Calculated properties

C28H40NiO2P2 in No. 2 / r2SCAN+rVV10 / electron DOS mass mde 9.6 m₀ / conduction band effective density of states Nc at 300 K 7.5e+20 per cm³ / energy offset of the second conduction band from the first 0.02 eV / DOS effective mass m*_DOS (holes) 20 m₀ / effective valence band density of states (300 K) 2.2e+21 per cm³ / energy separation between the two highest valence bands 0.19 eV
HfVPt6 in P4/mmm / r2SCAN / mean Bader atomic volume of hafnium 11.2 Å^3 / mean Bader atomic volume of vanadium 9.4 Å^3 / mean Bader atomic volume of platinum 17.2 Å^3
VIr3Ga2 in No. 123 / r2SCAN (remark: metallic, and in good metals electrons carry most of the heat) / ratio of bulk to shear moduli (K/G) 2.45 / compressional wave velocity 5.06 km s⁻¹ / transverse sound velocity 2.60 km s⁻¹ / average speed of sound 2.91 km s⁻¹ / θ_Debye 361 K / minimum lattice thermal conductivity κ_min 0.99 W/(m·K)
Nb3MnFe8 in R3m / r2SCAN / atomic volume 13 Å^3/atom
Ca6Zn5Ge in No. 65 / r2SCAN / elastic constant C11 80.9 GPa / elastic constant C12 9.2 GPa / elastic constant C13 27.7 GPa / elastic constant C22 80.1 GPa / elastic constant C23 26.1 GPa / elastic constant C33 64.0 GPa
RbSmGeSe4 in No. 19 / r2SCAN+rVV10 shifted to the HSE06 gap / long-wavelength refractive index 2.38 / high-frequency dielectric constant 5.66 / optical constant n at 589 nm 2.55 / zero-frequency electronic birefringence Δn(0) 0.122 / birefringence value (Δn) at λ = 589 nm 0.174 / energy at which direct absorption first reaches 1 per micrometre 2.72 eV
Mn2Rh5ZnB2 in No. 127 / r2SCAN / volume dependence of the magnetic moment, ∂ln m/∂ln V 0.35 / bulk modulus 205 GPa
Sr3Ir4Ge4 in No. 71 / r2SCAN / total DOS at the Fermi energy calculated with SOC 0.44 per eV per atom
SrCoSi2 in No. 63 / r2SCAN / unscreened free-electron (Drude) plasma energy 3.76 eV / lowest bare plasma energy over all polarisations 2.84 eV / lowest plasmon energy ħω_pl 14.78 eV / −ε′/ε″ (633 nm) 0.04 / percentage of solar radiation absorbed by an opaque slab 50 % / visible light transmittance of a 10 nm film 44 %
MgAu8In2 in No. 12 / r2SCAN / N_5d(EF) of Au in states/(eV·Au atom) 0.067 / N_5s(EF) of In in states/(eV·In atom) 0.10 / N_5p(EF) of In in states/(eV·In atom) 0.35
Hf4CN3 in No. 221 / r2SCAN / imaginary dielectric function ε2 (interband only) at 3 eV 1.6 / imaginary dielectric function ε2 (interband only) at 5 eV 4.7
GaCrTeO6 in No. 102 / r2SCAN+U / net magnetization 0.0 μ_B/atom
Fr3(SO4)2 in No. 12 / r2SCAN / distance to the convex hull 51 meV atom⁻¹ / D_calc 5.24 g cm⁻³ / formation energy with SOC -1.773 eV per atom
Ta4GeP in P4/mcc / r2SCAN / tantalum 5d occupation number per atom 4.1 / occupied Ta 5d band center relative to the Fermi level -2.80 eV / germanium 4s occupation number per atom 1.2 / occupied Ge 4s band center relative to the Fermi level -10.41 eV / germanium 4p occupation number per atom 3.0 / occupied Ge 4p band center relative to the Fermi level -4.70 eV
SrCa2Y in P4/mmm / r2SCAN / local magnetic moment on Sr -0.07 Bohr magnetons / local magnetic moment on Ca 0.06 Bohr magnetons / local magnetic moment on Y 0.45 Bohr magnetons
La2Rh3AuGe4 in P-4m2 / r2SCAN / principal component of the electric field gradient at the lanthanum site 3.68 ×10²¹ V/m² / ηQ(La) 0.46 / size of the La NMR quadrupolar coupling CQ 18.3 MHz / highest-frequency La NQR line 3.85 MHz
NdFe4P12 in Im-3 / r2SCAN / Bader partial charge averaged over Nd sites 1.72 e / Bader partial charge averaged over Fe sites 0.28 e / Bader partial charge averaged over P sites -0.24 e
Ba2Cu3ZnF14 in C2/c / r2SCAN / principal component of the electric field gradient at the barium site 2.86 ×10²¹ V/m² / ηQ(Ba) 0.95 / size of the Ba NMR quadrupolar coupling CQ 16.3 MHz / highest-frequency Ba NQR line 9.30 MHz / principal component of the electric field gradient at the zinc site 4.20 ×10²¹ V/m² / ηQ(Zn) 0.63
ZrCoAl3 in Pnma / r2SCAN / imaginary dielectric function ε2 (interband only) at 0.5 eV 58 / imaginary dielectric function ε2 (interband only) at 0.75 eV 35 / imaginary dielectric function ε2 (interband only) at 1 eV 24 / imaginary dielectric function ε2 (interband only) at 1.25 eV 17 / imaginary dielectric function ε2 (interband only) at 1.5 eV 18 / imaginary dielectric function ε2 (interband only) at 2 eV 16
La3Au8Ga3 in No. 12 / r2SCAN / elastic constant C11 124 GPa / elastic constant C12 79.1 GPa / elastic constant C13 66.8 GPa / elastic constant C22 155 GPa / elastic constant C23 83.9 GPa / elastic constant C33 148 GPa
NaBaIF2 in P4mm / r2SCAN+rVV10 / effective hole mass parallel to the ab plane 1.1 m₀
RbAuI2Br6 in No. 2 / r2SCAN+rVV10 / Au–Br nearest-neighbor distance 2.45 Å / I–Br nearest-neighbor distance 2.62 Å / Rb–Br nearest-neighbor distance 3.39 Å
KSbF6 in P42/mcm / r2SCAN + SOC / spin splitting of the valence band 0.00 meV / valence-band spin-splitting coefficient α 0.00 eV Å / SOC-induced conduction-band spin splitting 0.00 meV / SOC-induced spin-splitting parameter α (conduction band) 0.00 eV Å
Na4Sc3NpSe8 in No. 166 / r2SCAN / mean Bader atomic volume of sodium 9.6 Å^3 / mean Bader atomic volume of scandium 11.1 Å^3 / mean Bader atomic volume of neptunium 21.0 Å^3 / mean Bader atomic volume of selenium 36.6 Å^3